CoSnY [P4/nmm, tetragonal]
functional: r²SCAN
gain of a spin spiral over the lowest collinear order: 0.0 meV per magnetic atom
twist of the spin spiral: 0 ° per nm
angle from collinear of the spiral's nearest spins that turn: 0.00 °

MnO4SiV [Pnma, orthorhombic]
functional: r2SCAN+U
gain of a spin spiral over the lowest collinear order: 0.0 meV per magnetic atom
twist of the spin spiral: 0 ° per nm
angle from collinear of the spiral's nearest spins that turn: 0.00 °
share of a twist's cost that competing couplings take away: 60 %

Cu2FeKO9V2 [Cmcm, orthorhombic]
functional: r2SCAN+U
gain of a spin spiral over the lowest collinear order: 0.0 meV per magnetic atom
twist of the spin spiral: 0 ° per nm
angle from collinear of the spiral's nearest spins that turn: 0.00 °

Br8Gd4H3K [Pm, monoclinic]
functional: r²SCAN
gain of a spin spiral over the lowest collinear order: 1.4 meV per magnetic atom
angle from collinear of the spiral's nearest spins that turn: 82 °

CaCl6Gd2KLaO5Y2 [Cm, monoclinic]
functional: r²SCAN
gain of a spin spiral over the lowest collinear order: 1.5 meV per magnetic atom
twist of the spin spiral: 324 ° per nm
period of the spin spiral: 11 Å
angle from collinear of the spiral's nearest spins that turn: 63 °

CaCoGe [P4/nmm, tetragonal]
functional: r²SCAN
gain of a spin spiral over the lowest collinear order: 0.0 meV per magnetic atom
twist of the spin spiral: 0 ° per nm
angle from collinear of the spiral's nearest spins that turn: 0.00 °

Cu3FeO9Rh2Sc2 [P-6m2, hexagonal]
functional: r2SCAN+U
gain of a spin spiral over the lowest collinear order: 17.4 meV per magnetic atom
twist of the spin spiral: 750 ° per nm
period of the spin spiral: 5 Å
angle from collinear of the spiral's nearest spins that turn: 60 °

Mg5O6V [P-3m1, trigonal]
functional: r²SCAN
gain of a spin spiral over the lowest collinear order: 3.1 meV per magnetic atom
twist of the spin spiral: 808 ° per nm
period of the spin spiral: 4 Å
angle from collinear of the spiral's nearest spins that turn: 60 °

F4Fe3GaO4 [Pm, monoclinic]
functional: r2SCAN+U
gain of a spin spiral over the lowest collinear order: 9.2 meV per magnetic atom
twist of the spin spiral: 316 ° per nm
period of the spin spiral: 11 Å
angle from collinear of the spiral's nearest spins that turn: 84 °

gillespite I (BaFeO10Si4)
functional: r2SCAN+U
gain of a spin spiral over the lowest collinear order: 0.0 meV per magnetic atom
angle from collinear of the spiral's nearest spins that turn: 0.00 °
twist of the spin spiral: 0 ° per nm

Mg7Mn6NiO14 [R-3, rhombohedral]
functional: r2SCAN+U
gain of a spin spiral over the lowest collinear order: 1.4 meV per magnetic atom
twist of the spin spiral: 321 ° per nm
period of the spin spiral: 11 Å
angle from collinear of the spiral's nearest spins that turn: 88 °

Na2FeAlMo2O10 [P3m1]
functional: r2SCAN+U
gain of a spin spiral over the lowest collinear order: 16.2 meV per magnetic atom
period of the spin spiral: 10 Å
angle from collinear of the spiral's nearest spins that turn: 60 °
twist of the spin spiral: 367 ° per nm

LiMnPb4S11Ta5 [R3m, rhombohedral]
functional: r2SCAN+rVV10
gain of a spin spiral over the lowest collinear order: 15.8 meV per magnetic atom
period of the spin spiral: 10 Å
angle from collinear of the spiral's nearest spins that turn: 60 °
twist of the spin spiral: 357 ° per nm

Fe2Mo2O10Zn [P3m1, trigonal]
functional: r2SCAN+U
gain of a spin spiral over the lowest collinear order: 16.9 meV per magnetic atom
twist of the spin spiral: 372 ° per nm
period of the spin spiral: 10 Å
angle from collinear of the spiral's nearest spins that turn: 60 °

AlCo3GaMn [P3m1, trigonal]
functional: r²SCAN
gain of a spin spiral over the lowest collinear order: 0.0 meV per magnetic atom
twist of the spin spiral: 0 ° per nm
angle from collinear of the spiral's nearest spins that turn: 0.00 °
share of a twist's cost that competing couplings take away: 0.00 %

AlInMnSe4 [I-4, tetragonal]
functional: r2SCAN+rVV10
gain of a spin spiral over the lowest collinear order: 0.0 meV per magnetic atom
share of a twist's cost that competing couplings take away: 40 %
angle from collinear of the spiral's nearest spins that turn: 0.00 °
twist of the spin spiral: 0 ° per nm

O18Sr6Tc2Ti3Zr [P21/c, monoclinic]
functional: r2SCAN+U
gain of a spin spiral over the lowest collinear order: 4.0 meV per magnetic atom
period of the spin spiral: 20 Å
twist of the spin spiral: 178 ° per nm

CoFe4Ir3 [Im-3m, cubic]
functional: r²SCAN
gain of a spin spiral over the lowest collinear order: 0.0 meV per magnetic atom
twist of the spin spiral: 0 ° per nm
angle from collinear of the spiral's nearest spins that turn: 0.00 °

MnCoPt [P-3m1]
functional: r²SCAN
gain of a spin spiral over the lowest collinear order: 0.0 meV per magnetic atom
twist of the spin spiral: 0 ° per nm
angle from collinear of the spiral's nearest spins that turn: 0.00 °
share of a twist's cost that competing couplings take away: 35 %

PtAs2O6 [P-31m]
functional: r²SCAN
gain of a spin spiral over the lowest collinear order: 0.2 meV per magnetic atom

CoO14S2Te2Y2 [P-1, triclinic]
functional: r2SCAN+U
gain of a spin spiral over the lowest collinear order: 0.0 meV per magnetic atom
angle from collinear of the spiral's nearest spins that turn: 0.00 °
twist of the spin spiral: 0 ° per nm

MgCo2Ga [Fm-3m]
functional: r²SCAN
gain of a spin spiral over the lowest collinear order: 0.0 meV per magnetic atom
twist of the spin spiral: 0 ° per nm
angle from collinear of the spiral's nearest spins that turn: 0.00 °

Cr2O5P [C2/c, monoclinic]
functional: r2SCAN+U
gain of a spin spiral over the lowest collinear order: 0.0 meV per magnetic atom
share of a twist's cost that competing couplings take away: 15 %
angle from collinear of the spiral's nearest spins that turn: 0.00 °
twist of the spin spiral: 0 ° per nm

Mg2O3V [P-3m1, trigonal]
functional: r2SCAN+U
gain of a spin spiral over the lowest collinear order: 9.7 meV per magnetic atom
twist of the spin spiral: 805 ° per nm
period of the spin spiral: 4 Å
angle from collinear of the spiral's nearest spins that turn: 60 °